[r²SCAN] Pd3 Pt4 Si8 Ti1 [Pm], neutral V_Si defect (site 7 of 8), 32 atoms per supercell, pure elements as reference: E_form = 1.12 eV
[r²SCAN] Cs2 H6 Li1 Mn1 [P-3], neutral H_i defect, 30 atoms per supercell, pure elements as reference: E_form = 0.37 eV
[r2SCAN+SOC] S5 Ta1 Te3 W3 [Pm], neutral V_Te defect (site 1 of 3), 24 atoms per supercell, pure elements as reference (remark: doubtful: it includes the strain energy of another functional's geometry): E_form = 2.17 eV
[PBEsol] Co2As2O7 [P1], neutral As vacancy (site 1 of 2), 33-atom cell, from the pure elements (remark: not the ground state): E_form = 3.60 eV
[optB88-vdW] ordered GeSe0.5Te0.5 [R3m], neutral Ge_Se defect, 28 atoms per supercell, pure elements as reference (remark: doubtful: it includes the strain energy of another functional's geometry): E_form = 1.82 eV
[LDA] Cs2PdH2 [Pnnm], neutral Pd vacancy, 30-atom cell, from the pure elements (remark: doubtful: it includes the strain energy of another functional's geometry): E_form = 1.01 eV
[PET-OMat-S+D3(BJ) (machine-learned potential)] S6 Te1 Zn7 [R3m], neutral Te_Zn defect (site 2 of 7), 42 atoms per supercell, pure elements as reference: E_form = 3.71 eV
[r²SCAN] In2PSb [P1], neutral Sb-on-In antisite (site 2 of 4), 32-atom cell, from the pure elements (remark: doubtful): E_form = 1.80 eV
[HSE06] Au4 In9 Pd11 [Cmmm], neutral Au_i defect, 48 atoms per supercell, pure elements as reference (remark: doubtful: it includes the strain energy of another functional's geometry): E_form = 1.78 eV
[rMS-RPBEl] Ag1 Ga9 Y2 [P4/mmm], neutral V_Y defect, 24 atoms per supercell, pure elements as reference (remark: doubtful: it includes the strain energy of another functional's geometry): E_form = 2.79 eV
[r²SCAN] ordered CaIn0.5Ga0.5N [P4mm], neutral V_Ga defect, 24 atoms per supercell, pure elements as reference (remark: doubtful): E_form = 2.79 eV
[PET-MAD-S 1.6 (machine-learned potential)] Bi1 Cs4 Rb2 Sb1 [P-6m2], neutral V_Sb defect, 32 atoms per supercell, pure elements as reference: E_form = 3.01 eV